Calculated properties

According to HSE06, the yttrium-carbon pair (Y(Hf)–C(O)) in monoclinic HfO2 (space group P2_1/c) (lowest-energy configuration for each charge state) (remark: the supercell may bias an open shell's anisotropy; it may have changed its form; not checked against measurements) has a Fermi level above EV at which the stable charge state changes between +3 and +2, with -2% biaxial strain in the (001) plane of 2.623 eV.